BN$_4$PSi in R3
functional: r2SCAN+rVV10
electron effective mass: 1.53 m_e

Al$_2$As$_4$Ga$_5$Sb$_3$ in R3m
functional: HISS
electron effective mass: 0.08 m_e

Ba$_4$BrFN$_2$ in R-3m
functional: r2SCAN+SOC
electron effective mass: 0.61 m_e

Al$_4$AsP$_2$Sb in R3m
functional: LDA
remark: doubtful: the gap is so narrow that the bands may be inverted
electron effective mass: 0.34 m_e

half-Heusler GaPtTa
functional: LDA
electron effective mass: 0.17 m_e

BaB2PbO6 in R-3
functional: WC
electron effective mass: 0.82 m_e

CaS$_2$TeZn$_2$ in P3m1
functional: PBEsol
electron effective mass: 0.15 m_e

FNbO$_3$Rb$_2$ in I4mm
functional: LDA
remark: doubtful
electron effective mass: 0.42 m_e

CaSnSeTe in Pmm2
functional: r2SCAN
electron effective mass: 0.28 m_e

Ba$_3$S$_4$Sn in Pmm2
functional: PBEsol
electron effective mass: 0.51 m_e

Al$_3$AsInP$_2$Sb in P1
functional: PBEsol+D3
remark: doubtful
electron effective mass: 0.24 m_e

AlAsGa$_2$P$_2$ in P3m1
functional: r2SCAN
electron effective mass: 0.37 m_e

PbCdSe2 in R-3m
functional: LDA
remark: doubtful: the gap is so narrow that the bands may be inverted
electron effective mass: 0.19 m_e

AlBBi$_2$Ca$_2$O$_8$ in Cm
functional: r2SCAN-L
remark: doubtful
electron effective mass: 1.04 m_e

Br$_2$CaCl$_2$Sr in P-1
functional: PBEsol
electron effective mass: 0.36 m_e

Bi$_2$CsMg$_2$Na in P4mm
functional: PBEsol
remark: doubtful: the gap is so narrow that the bands may be inverted
electron effective mass: 0.06 m_e